Simulation summary

[r2SCAN+rVV10] Cu2Ga2Te3S (C2, no. 5): magnetic moment = 0.00 μB per atom
[phonons alone in PBEsol, at 300 K] LaAc2Bi3Te2 (I4/mmm, no. 139): electron MFP at room temperature = 11.7 nm